r2SCAN meta-GGA gives F on O's site in a stack of amorphous HfO2 between TiN(001) electrodes with 5.2 more O per nm² (5.2 Å from the electrode's outer plane at interface 1, in the amorphous HfO2, at a site bonded to 3 Hf, 8.6×10¹³ per cm²) (remark: one site in one model; the charge is unsure) a defect charge state q at the Fermi level of the electrode of 1 e.
LAK gives Al substituting for Hf in a stack of monoclinic HfO₂(010) sandwiched between Mo(110) electrodes with 5.6 extra O atoms/nm² (interface 1, m-HfO₂ side, 8.0 Å from the electrode's surface plane, site bonded to 7 O, 9.4×10¹³ /cm²) (remark: one site in one model) a defect charge state q at the Fermi level of the electrode of -1 e, a number of electrons the electrode gains from the defect, from Bader analysis of -0.39 and a Bader partial charge of Al of 2.60 e.